According to HSE, a •N≡Si2Ga dangling bond with an added F, near the interface of Si₃N₄ on polar-face GaN (Si₃N₄/GaN interface #1 (Ga-polar, (0001)), 1.4 Å on the amorphous Si₃N₄ side) (remark: one site in one model; the carrier is trapped on other atoms nearby; the site was built around H, so may be tight; a lower structure may be missing; not checked against measurements) has a binding energy (positive if bound) relative to interstitial F 4.7 Å into the amorphous Si3N4 (Fermi level at the VBM of GaN) of 0.49 eV.